compound & space group & case & functional & share of κ_lat due to interband phonon tunnelling at room temperature (r2SCAN, Boltzmann equation, mass substitution on one element) [%] & four-phonon contribution to the total scattering rate of heat-carrying phonons at room temperature with one element's mass modified (BTE, r2SCAN) [%] & Λ50 at room temperature (phonon BTE, r2SCAN, mass of one element changed) [nm] & lattice thermal conductivity along the a axis at room temperature from the Boltzmann transport equation in r2SCAN with the atomic mass of one element changed [W/mK] & phonon thermal conductivity along the b axis at room temperature from r²SCAN Boltzmann transport calculations with the mass of one atomic species modified [W/mK] & phonon thermal conductivity in the c direction at room temperature from the BTE with r2SCAN force constants and one element assigned a different mass [W/mK] \\
\hline
double perovskite Ca2ScSbO6 & - & temperature: 300, mass of: Ca, mass: 87.6 & Boltzmann equation in r2SCAN, with Ca's mass set to 87.6 & 7.64 & 8.2 & 69.3 & 5.37 & 5.46 & 5.78 \\
AgIn5Se8 & P-42m, tetragonal & temperature: 300, mass of: Ag, mass: 54.0 & Boltzmann equation in r2SCAN+rVV10, with Ag's mass set to 54 & 5.89 & 21.4 & 29.6 & 2.73 & 2.73 & 1.12 \\
wurtzite-derived Zn3WN4 & - & temperature: 300, mass of: W, mass: 96.0 & Boltzmann equation in r2SCAN, with W's mass set to 96 & 0.84 & 6.0 & 244.8 & 30.56 & 28.79 & 35.37 \\
CuInSeS & I212121 & temperature: 300, mass of: In, mass: 27.0 & Boltzmann equation in r2SCAN, with In's mass set to 27 & 2.59 & 14.3 & 149.8 & 4.36 & 4.58 & 4.34 \\
Al2SnTe & I-42d, tetragonal & temperature: 300, mass of: Al, mass: 69.7 & Boltzmann equation in r2SCAN, with Al's mass set to 69.7 & 1.08 & 12.0 & 175.8 & 12.36 & 12.36 & 11.06 \\
wurtzite-derived Zn2PN3 & - & temperature: 300, mass of: P, mass: 50.9 & Boltzmann equation in r2SCAN, with P's mass set to 50.9 & 0.63 & 4.7 & 296.1 & 29.76 & 27.63 & 33.05 \\
Sr2Zr7O16 & R-3, rhombohedral & temperature: 300, mass of: Sr, mass: 137.3 & Boltzmann equation in r2SCAN, with Sr's mass set to 137.3 & 13.54 & 3.7 & 40.9 & 4.67 & 4.67 & 5.40 \\
AlSiP & R3m, rhombohedral & temperature: 300, mass of: Si, mass: 72.0 & Boltzmann equation in r2SCAN, with Si's mass set to 72 & 0.14 & 6.5 & 187.3 & 62.91 & 62.91 & 34.38 \\
chalcopyrite BeSnAs2 & - & temperature: 300, mass of: As, mass: 118.7 & Boltzmann equation in r2SCAN+rVV10, with As's mass set to 118.7 & 0.46 & 6.6 & 311.5 & 24.64 & 24.64 & 21.45 \\
gamma-germanium(II) telluride & - & temperature: 300, mass of: Ge, mass: 118.7 & Boltzmann equation in r2SCAN+rVV10, with Ge's mass set to 118.7 & 2.00 & 18.0 & 21.1 & 0.79 & 5.16 & 2.16 \\
CdInPS & R3m, rhombohedral & temperature: 300, mass of: Cd, mass: 65.4 & Boltzmann equation in r2SCAN, with Cd's mass set to 65.4 & 0.34 & 26.6 & 333.6 & 25.70 & 25.70 & 23.13 \\
Ba3As2P & P-62m, hexagonal & temperature: 300, mass of: P, mass: 300.0 & Boltzmann equation in r2SCAN, with P's mass set to 300 & 5.91 & 5.1 & 32.4 & 1.33 & 1.33 & 1.45 \\
CaWO4 & I41/a & temperature: 300, mass of: W, mass: 96.0 & Boltzmann equation in r2SCAN, with W's mass set to 96 & 12.71 & 5.9 & 9.0 & 3.24 & 3.24 & 3.00 \\
CsAcNb2O7 & P4/mmm, tetragonal & temperature: 300, mass of: Ac, mass: 138.9 & Boltzmann equation in r2SCAN, with Ac's mass set to 138.9 & 14.10 & 13.9 & 3.1 & 3.92 & 3.92 & 0.93 \\
MgIn2Se2S2 & R-3m, rhombohedral & temperature: 300, grain: 50, mass of: S, mass: 79.0 & Boltzmann equation in r2SCAN+rVV10, with S's mass set to 79 & 1.79 & 12.0 & 47.0 & 8.94 & 8.94 & 1.43 \\
Sc2UO6 & P-31m, trigonal & temperature: 300, mass of: U, mass: 53.9 & Boltzmann equation in r2SCAN, with U's mass set to 53.9 & 4.90 & 4.7 & 26.3 & 12.27 & 12.27 & 12.92 \\
MgCd3Se4 & P-43m & temperature: 300, grain: 20, mass of: Mg, mass: 112.4 & Boltzmann equation in r2SCAN+rVV10, with Mg's mass set to 112.4 & 2.78 & 36.9 & 121.0 & 6.28 & 6.28 & 6.28 \\
chalcopyrite CuAlS2 & I-42d & temperature: 300, mass of: Al, mass: 69.7 & Boltzmann equation in r2SCAN, with Al's mass set to 69.7 & 1.50 & 14.9 & 185.4 & 9.54 & 9.54 & 10.21 \\
AlGeO3 & P-31m, trigonal & temperature: 300, mass of: Ge, mass: 300.0 & Boltzmann equation in r2SCAN, with Ge's mass set to 300 & 1.18 & 1.8 & 340.4 & 35.03 & 35.03 & 27.57 \\
Ra5Nb4O15 & P-3m1 & temperature: 300, mass of: Ra, mass: 137.3 & Boltzmann equation in r2SCAN, with Ra's mass set to 137.3 & 41.28 & 23.4 & 5.4 & 1.55 & 1.55 & 1.16 \\
Zn2HfO4 & C2/m, monoclinic & temperature: 300, mass of: Zn, mass: 24.3 & Boltzmann equation in r2SCAN, with Zn's mass set to 24.3 & 2.09 & 8.2 & 67.4 & 9.25 & 23.00 & 13.67 \\
BaRh2Si9 & C2/c, monoclinic & temperature: 300, mass of: Ba, mass: 28.1 & Boltzmann equation in r2SCAN, with Ba's mass set to 28.1 & 3.45 & 3.4 & 78.1 & 8.01 & 5.15 & 9.17 \\
HgGa4Sb4Te & R3m, rhombohedral & temperature: 300, mass of: Hg, mass: 63.9 & Boltzmann equation in r2SCAN+rVV10, with Hg's mass set to 63.9 & 3.36 & 26.5 & 23.2 & 4.99 & 4.99 & 1.94 \\
Ca3Hf2O7 & Cmc2_1, orthorhombic & temperature: 300, grain: 20, mass of: Hf, mass: 118.7 & Boltzmann equation in r2SCAN, with Hf's mass set to 118.7 & 16.91 & 8.7 & 35.5 & 3.51 & 4.29 & 4.15 \\
LaYO2(O2) & P2_1/m, monoclinic & temperature: 300, mass of: O, mass: 64.0 & Boltzmann equation in r2SCAN, with O's mass set to 64 & 7.00 & 7.8 & 14.4 & 4.95 & 5.22 & 4.04 \\
MgHgTe2 & I-42d, tetragonal & temperature: 300, mass of: Mg, mass: 200.6 & Boltzmann equation in r2SCAN, with Mg's mass set to 200.6 & 7.20 & 36.0 & 37.0 & 1.13 & 1.13 & 1.17 \\
CdZnTeSe & R3m, rhombohedral & temperature: 300, mass of: Cd, mass: 65.4 & Boltzmann equation in r2SCAN, with Cd's mass set to 65.4 & 1.00 & 18.8 & 89.7 & 8.68 & 8.68 & 7.43 \\
Cu2MgSnS4 (copper magnesium tin sulfide) & P-42m, tetragonal & temperature: 300, mass of: Cu, mass: 107.9 & Boltzmann equation in r2SCAN, with Cu's mass set to 107.9 & 2.95 & 17.3 & 86.1 & 4.50 & 4.50 & 3.74 \\
BeSnAsP & Cc, monoclinic & temperature: 300, mass of: As, mass: 31.0 & Boltzmann equation in r2SCAN, with As's mass set to 31 & 0.22 & 5.6 & 382.7 & 27.45 & 29.06 & 27.36 \\
kesterite Ag2ZnGeS4 & - & temperature: 300, mass of: Ag, mass: 27.0 & Boltzmann equation in r2SCAN, with Ag's mass set to 27 & 13.93 & 26.9 & 12.8 & 1.53 & 1.53 & 1.48 \\
TiSn2O6 & P4_2/mnm, tetragonal & temperature: 300, mass of: Sn, mass: 178.5 & Boltzmann equation in r2SCAN, with Sn's mass set to 178.5 & 2.39 & 3.7 & 77.7 & 16.72 & 16.72 & 19.09 \\
Ca5NbN5 & Pbcm, orthorhombic & temperature: 300, mass of: Nb, mass: 50.9 & Boltzmann equation in r2SCAN, with Nb's mass set to 50.9 & 15.89 & 5.1 & 28.2 & 4.13 & 3.78 & 5.46 \\